Simulation summary

InGaZnO$_4$ quenched into the amorphous state at 270 K ps⁻¹, In atom (bonded to 6 O; 3.46 Å from the defect) at interstitial H (charge -1; as H on metal; nearest metals Zn at 1.7 Å, Zn at 1.7 Å, Zn at 2.4 Å, Zn at 2.5 Å and Zn at 3.0 Å)
functional: r2SCAN
remark: such values missed their lab check, which had only other elements; a learned potential made the glass; usually not the lowest form at this charge
¹¹⁵In quadrupolar coupling constant C_Q: -202 MHz
asymmetry η$_Q$ of the quadrupole coupling tensor: 0.59

amorphous In-Zn oxide (In:Zn = 1:3), In atom (with a share of the trapped electrons; neighbours O at 2.14, 2.20, 2.20, 2.23 and 2.31 Å; nearest metal Zn at 3.02 Å; 4.45 Å from the defect) at interstitial H (charge -1; as a hydroxyl; nearest metals Zn at 2.3 Å, Zn at 2.4 Å, In at 2.7 Å, Zn at 2.7 Å and Zn at 2.8 Å)
functional: HSE06 on r2SCAN geometries
remark: such values missed their lab check, which had only other elements; a learned potential made the glass; it may ionize in a larger cell; metals trap two of the electrons, and in HSE06 such forms are almost never as stable as charge +1
¹¹⁵In quadrupolar coupling constant C_Q: -154 MHz
asymmetry η$_Q$ of the quadrupole coupling tensor: 0.38